[DFT-PBEsol] chalcopyrite copper aluminum diselenide (I-42d), +1% strain applied along the [001] axis: hole mass (harmonic mean over directions) = 0.322 m_e, energy relative to the unstrained cell = 0.326 meV/atom, uniaxial stress, positive in tension = 0.516 GPa
[DFT-PBEsol] MgNi4Zn3 (P4/mmm), with the lattice vectors of MgPd4Zn3: density of states within about 0.2 eV of the Fermi level = 0.380 states/eV per atom, shear modulus (Hill average) = 36.06 GPa, Young's modulus (Hill average) = 89.59 GPa, elastic constant C11 = 103.6 GPa, elastic constant C12 = 20.02 GPa, elastic constant C13 = 49.35 GPa
[r2SCAN0] In3Ga4P6As (R3m): theoretical smallest direct gap = 2.415 eV
[DFT-r2SCAN] Nb2MoWPt2Al10 (Fmm2), at a pressure of 7.5 GPa: longest distance from W to its first shell of neighbours = 2.888 Å, change in volume = -4.176 %